Simulation summary

We ran DFT-HSE06 on Ag2CdSiSe2Te2 (C2) and found that its ρ is 5.566 g/cc, its mean NN distance is 2.500 angstrom, its cell length a is 13.75 angstrom, its length of lattice vector b is 6.083 angstrom, its c-axis length is 6.053 angstrom and its ∠(a, c) of the conventional cell is 115.0 degrees.
When La$_2$LuAlS$_6$ (R3) is calculated with DFT-r2SCAN, the ρ is 4.816 g/cc, the mean NN distance is 2.527 angstrom, the cell length a is 6.910 angstrom, the c-axis length is 16.81 angstrom and the mean La-site bond distance (CN = 6) is 2.953 angstrom.
We ran DFT-r2SCAN on TaTi4CN4 (P3m1) and found that its ρ is 7.188 g/cc, its mean NN distance is 2.159 angstrom, its cell length a is 2.928 angstrom, its c-axis length is 13.70 angstrom and its mean Ti-site bond distance (CN = 6) is 2.174 angstrom.
We ran DFT-r2SCAN on Hf$_2$MgN (Cmcm) and found that its ρ is 9.788 g/cc, its mean NN distance is 2.348 angstrom, its cell length a is 3.218 angstrom, its length of lattice vector b is 18.34 angstrom, its c-axis length is 4.546 angstrom and its mean Mg-site bond distance (CN = 2) is 2.730 angstrom.